Calculated properties

According to r2SCAN meta-GGA, Ba3Ge4O14V2 in C2 has a magnetic moment of 0.00 μB/atom.
According to WC, Fe (iron) in Im-3m (biaxially strained by +1.6% in the (001) plane, cell otherwise fixed) has a magnetic moment of 2.06 μB/atom. In the lab, unstrained Fe (Im-3m) shows a saturation moment per atom of 2.22 μB (ground state).